With DFT (PBE), we obtain for a neutral vacancy on the ruthenium sublattice in FeSi-type ruthenium monosilicide [No. 198] (32-atom supercell, Si-rich conditions) (remark: doubtful: it includes the strain energy of another functional's geometry) a formation energy of 0.09 eV.